Computed values

Ag3Al5 (space group Cm)
functional: r2SCAN
volume: 16.3 Å3/atom

BaSrHf2O6 (space group R3m)
functional: PBEsol
mass per unit volume: 7.973 g/cm³
mean NN distance: 2.219 Å
lattice parameter a: 5.843 Å
c-axis length: 14.32 Å
avg. NN distance at the Hf site (6 neighbors): 2.067 Å

Cr2FeGaN (space group P4/mmm), +1.2% biaxial strain in the (001) plane
functional: LDA
volume: 10.4 Å3/atom

Cu2HgGeS4 (space group Pmn2_1), at 12 GPa
functional: PBEsol
median optical transition energy: 4.431 eV